{"formula": "Ta12O29", "sg": "C2/m", "xc": "r²SCAN", "arithmetic mean of the phonon frequencies [cm⁻¹]": 367, "TD derived from the average phonon frequency [K]": 704, "largest gap in the phonon spectrum [cm⁻¹]": 24, "E_ZPE [meV/atom]": 68.3, "isochoric specific heat capacity (298 K) [J/g·K]": 0.294}
{"formula": "TbNiGa2", "sg": "Cmcm", "xc": "r²SCAN", "average Tb vibrational frequency ωav [cm⁻¹]": 105, "average Ni vibrational frequency ωav [cm⁻¹]": 178, "average Ga vibrational frequency ωav [cm⁻¹]": 155}
{"formula": "orthorhombic calcium chlorite", "sg": "Ccce, No. 68", "xc": "r2SCAN+rVV10", "average Ca vibrational frequency ωav [cm⁻¹]": 211, "average Cl vibrational frequency ωav [cm⁻¹]": 323, "average O vibrational frequency ωav [cm⁻¹]": 384}
{"formula": "tetragonal rubidium magnesium antimonide (RbMg4Sb3)", "sg": "P4/mmm, No. 123", "xc": "r2SCAN+rVV10", "average Rb vibrational frequency ωav [cm⁻¹]": 52, "average Mg vibrational frequency ωav [cm⁻¹]": 211, "average Sb vibrational frequency ωav [cm⁻¹]": 100}